First-principles data

At the r2SCAN level, ordered Y2Al0.5Ga0.5N3 (C2/m) shows an electron band mass of 0.35 m_e.

At the LDA level, ordered MgSiP0.5Sb0.5As (C2) shows a ΔHf of -0.24 eV/atom.

At the PBEsol level, ordered KNa0.5Li0.5ZnO2 (Cm) shows a bulk modulus B of 37 GPa.

According to PBEsol, KLiNb2O6 (R3) has a ΔHf of -2.56 eV/atom.